formula; space group; case; method; remark; result
Mo5Si3 (pentamolybdenum trisilicide); C2/c, No. 15; -; r2SCAN; -; average DOS within approximately ±0.4 eV of the Fermi level 0.609 states/eV per atom
Ti4CN3; Cmmm, No. 65; -; PBEsol; -; average DOS within approximately ±0.4 eV of the Fermi level 0.357 states/eV per atom
FeMn2S4; Cm, No. 8; neutral S vacancy (site 2 of 3), 28-site supercell; r2SCAN; -; "average DOS within approximately ±0.4 eV of the Fermi level 0.449 states/eV per atom; spin polarization near the Fermi level -4.81 %; cell spin magnetic moment 2.085 μB; highest spin magnetic moment among all atomic sites 4.219 μB"
CoCu; P3m1, No. 156; -; LDA; -; "average DOS within approximately ±0.4 eV of the Fermi level 0.918 states/eV per atom; spin polarization near the Fermi level -42.81 %; highest spin magnetic moment among all atomic sites 1.483 μB"
Nb6MoRu; I4/mmm, No. 139; substitutional Ir on the Ru site, substitution level 1/4; PBEsol; -; average DOS within approximately ±0.4 eV of the Fermi level 0.700 states/eV per atom
CsCl-type nickel monoaluminide; -; substitutional Cr on the Ni site, 25% Cr substitution; PBEsol; doubtful: the average over energy may be far from the value at the Fermi level itself, and can even change the other way; average DOS within approximately ±0.4 eV of the Fermi level 0.679 states/eV per atom
MnNi2Al4; R-3m, No. 166; substitutional Ag on the Ni site, substitution level 1/8; HSE06; doubtful: the cells may be in different spin or electronic states, so their differences needn't come from the stated change; "average DOS within approximately ±0.4 eV of the Fermi level 0.215 states/eV per atom; spin polarization near the Fermi level 10.65 %; cell spin magnetic moment 10.76 μB"
TaW4Mo; P2_1/m, No. 11; substitutional Zr on the Ta site, substitution level 1/4; HSE12; -; average DOS within approximately ±0.4 eV of the Fermi level 0.309 states/eV per atom
Mg2Y3Ag; P4/mmm, No. 123; neutral Mg vacancy, 24-site supercell; PBEsol; -; average DOS within approximately ±0.4 eV of the Fermi level 1.060 states/eV per atom
Nb2CN; P-6m2, No. 187; neutral Nb vacancy (next to 6 N), 32-site supercell; r2SCAN; -; average DOS within approximately ±0.4 eV of the Fermi level 0.387 states/eV per atom
SrMgZn; P-6m2, No. 187; -; MS1; -; average DOS within approximately ±0.4 eV of the Fermi level 0.714 states/eV per atom
HfSTe; P2_1/m, No. 11; neutral interstitial S, 24-site supercell; rVV10; -; average DOS within approximately ±0.4 eV of the Fermi level 0.128 states/eV per atom
D019 Ti3Sn; -; -; r²SCAN-L; -; average DOS within approximately ±0.4 eV of the Fermi level 1.213 states/eV per atom
TaIr; Pmma; -; HSE06; -; average DOS within approximately ±0.4 eV of the Fermi level 0.616 states/eV per atom
Mg2Ir5AlB2; P4/mbm; -; HISS; -; average DOS within approximately ±0.4 eV of the Fermi level 0.190 states/eV per atom
Mg2CoAl3; P6_3/mmc, No. 194; neutral Mg vacancy, 36-site supercell; PBEsol; -; average DOS within approximately ±0.4 eV of the Fermi level 0.536 states/eV per atom